Calculated properties

Crystal; Symmetry; Case; Method; Remark; Result; experiment
rutile GeO₂; P4₂/mnm, #136; interstitial Ge, in the growth that favours it most; r2SCAN with HSE06 band edges; further charges may be stable; "formation energy with Fermi level at valence band top (charge +4) -4.81 eV; formation energy with Fermi level at valence band top (charge +3) -1.90 eV; formation energy with Fermi level at valence band top (charge +2) 0.16 eV"; -
Au₂Ga₂Al; P6₃/mmc, #194; 197Au Mössbauer spectrum; r2SCAN; -; "quadrupole splitting (Au) -2.04 mm/s; field gradient Vzz (Au) -19.3 ×10²¹ V/m²; field gradient's asymmetry (Au) 0.00"; -
ordered Mg₀.₅Hg₀.₅SnP₂; I4̄, #82; -; r2SCAN+rVV10; -; "field gradient Vzz (Hg) 3.26 ×10²¹ V/m²; field gradient's asymmetry (Hg) 0.00"; -
Y6TeO12; R-3; C on O's site, site 18f at 0.04 0.18 0.89, in the growth that favours it most; r2SCAN with HSE06 band edges; -; formation energy with Fermi level at valence band top (charge +3) -1.64 eV; -
Ti₃Mn₂Ir; P4/mmm, #123; -; r2SCAN+SOC; -; "orbital moments (spins along c, Mn) 0.020 μB; orbital moments (spins along c, Ir) 0.015 μB; orbital moments (spins along a, Mn) 0.021 μB"; -
LaPt; Pnma, #62; -; r2SCAN; -; "field gradient Vzz (Pt) 13.9 ×10²¹ V/m²; field gradient's asymmetry (Pt) 0.83"; -
CuAu₄; I4/mmm, #139; -; r2SCAN; -; width of hyperbolic range 0.00 eV; -
Mg₄B₂S₆O₂₅; P3̄, #147; at 600 K; r2SCAN; -; heat capacity weighted anharmonic linewidth percent of frequency 4.0; -
Ni2CuAuZn4; R-3m; 197Au Mössbauer spectrum; r2SCAN; -; "quadrupole splitting (Au) -0.06 mm/s; field gradient Vzz (Au) -0.56 ×10²¹ V/m²; field gradient's asymmetry (Au) 0.00"; -
Au on InAs(001); -; -; r2SCAN with HSE06 band edges; "this method failed a lab check: a barrier's change between two contacts on one III–V crystal; this method failed a lab check: a barrier's change between two nitrides or other such compounds on Si or Ge"; electron barrier -0.33 eV; -
SrTaO2N; Ima2; -; r2SCAN shifted to the HSE06 gap; -; direct absorption at 589 nm 6.5 per μm; -
Ca₃Al₂O₆; I4/mmm, #139; Fe substituting for Al, in the growth that favours it most; r2SCAN with HSE06 band edges; -; "formation energy with Fermi level at valence band top (charge +1) -0.94 eV; formation energy with Fermi level at valence band top (charge 0) 0.17 eV"; -
WOBr₄; I4, #79; Se substituting for Br, in equilibrium with the phases into which the crystal would decompose; r2SCAN+rVV10 with HSE06 band edges; -; formation energy with Fermi level at valence band top (charge +2) -0.15 eV; -
La7AgMn8O23; Pm; -; r2SCAN+U; -; "magnetisation 0.78 T; spin polarisation at Fermi level 100 %"; -
CdI2-type TiCl₂; -; -; r2SCAN0; -; formation energy -2.1 eV/atom; formation enthalpy = -513.8 kJ/mol (298 K)
P-3m1 Mg3Sb2(10-11) on P-3m1 CaMg2Bi2(0001); -; -; r2SCAN+rVV10 with HSE06 band edges; this method missed its lab check; "valence offset (film less substrate) -0.47 eV; conduction offset (film less substrate) -0.51 eV"; -
ordered MgTe₀.₅S₀.₅; I4̄2d, #122; electrons; HSE06+SOC; -; "Seebeck coefficient at 300 K (doping 1e+18 per cm³) -298 μV/K; Seebeck coefficient at 300 K (doping 1e+19 per cm³) -125 μV/K; Seebeck coefficient at 300 K (doping 1e+20 per cm³) -73 μV/K"; -
V₂GeN; P6₃/mmc, #194; -; r2SCAN+SOC; -; "magnetic anisotropy constant -0.016 MJ/m³; magnetic anisotropy energy -0.0024 meV per magnetic atom"; -
Fe3Co4Pt; P4/mmm; -; r2SCAN+SOC; -; "magnetic anisotropy constant 0.69 MJ/m³; magnetic anisotropy energy 0.058 meV per magnetic atom"; -
Cd2SnO4; Pbam; -; r2SCAN+SOC; The undoped crystal's own electrons and holes change the coefficient by 10 μV/K or more up to 10¹⁸ per cm³ at 900 K, and the second set's often at heavier doping and lower temperature too. Those values hang on the gap, and on giving electrons and holes the same relaxation time. r2SCAN usually makes a gap too narrow. HSE06 gives these bands a gap of 2.05 eV; undoped Seebeck coefficient with scattering by density of states (600 K) -865 μV/K; -
Zr3TiN4; R-3m; neutral Ti vacancy, Ti-rich; r2SCAN; ends as Zr on Ti's site beside a vacancy of Zr; formation energy 2.3 eV; -
NbRhPdPt; I-4m2; -; r2SCAN; -; "field gradient Vzz (Pt) 6.13 ×10²¹ V/m²; field gradient's asymmetry (Pt) 0.00"; -
ThFeAsN; P4/nmm, #129; -; r2SCAN; -; vibrational free energy (298 K) -2 meV/atom; -
Al(111) on LiTaO3(11−20) (lithium niobate structure); -; -; r2SCAN+rVV10 with HSE06 band edges; -; electron barrier 0.68 eV; -